When monoclinic magnesium beryllium sulfide (MgBe<sub>2</sub>S<sub>3</sub>) (space group Cc) is calculated with GGA-PBEsol, the bulk modulus is 81 GPa. When Sr2BiI (space group R-3m) is calculated with GGA-PBEsol, the bulk modulus is 23 GPa. When Hf2ZrTiN4 (space group Pmm2) is calculated with GGA-PBEsol, the bulk modulus is 276 GPa. We ran GGA-PBEsol on tetragonal ScCo<sub>2</sub>BSi (space group I4mm) and found that its bulk modulus is 194 GPa. When cubic CuGaAl intermetallic (space group F-43m) is calculated with GGA-PBEsol, the bulk modulus is 101 GPa. When tetragonal tantalum titanium aluminum boride (TaTi<sub>2</sub>AlB) (space group P4/mmm) is calculated with HSEsol, the bulk modulus is 170 GPa. When LiBrF4 (space group I-4) is calculated with r²SCAN, the bulk modulus is 13 GPa. When orthorhombic Ba<sub>2</sub>SiGe (space group Amm2) is calculated with GGA-PBEsol, the bulk modulus is 35 GPa.